La$_7$BiNi$_8$O$_{16}$(O$_2$)$_8$ [P1, no. 1] / r2SCAN+U / net magnetization 0.00 μ_B/atom